Simulation summary

Formula & Space group & Method & Volume [Å³ per atom] \\
\hline
C8H6BrNS & P212121 & r2SCAN+rVV10 & 12.1 \\
As4NiPd3TiZr2 & Pm & r2SCAN & 17.2 \\
intermetallic Ba5Pd2Zn5 & C2/m & r2SCAN & 31.5 \\
magnesium rhodium phosphide MgRh2P & Pnma & r2SCAN & 14.3 \\